Simulation summary

Ru2Ge3 (space group P-4c2) (+0.75% biaxial strain in the (001) plane) was studied in r2SCAN, where its length of lattice vector a equals 5.782 Å, its unit cell dimension c equals 9.216 Å, its density equals 9.054 g/cm3, its average nearest-neighbor distance ⟨dNN⟩ equals 2.420 Å, its minimum first-shell distance around Ru equals 2.395 Å and its maximum first-shell bond length around ruthenium equals 2.707 Å. Measurements on unstrained Ru2Ge3 (orthorhombic Ru2Ge3 type, Pbcn) find a density of 9.23 g/cm³ (X-ray density). Measurements on unstrained Ru2Ge3 (tetragonal Ru2Si3 type, P-4c2) find a = 5.709 Å (x-ray diffraction).

Within LDA, PbTi2SnO6 (space group P4/mmm) is found to have a length of lattice vector a of 3.880 Å, a unit cell dimension c of 7.759 Å, a density of 7.358 g/cm3 and an average nearest-neighbor distance ⟨dNN⟩ of 2.098 Å.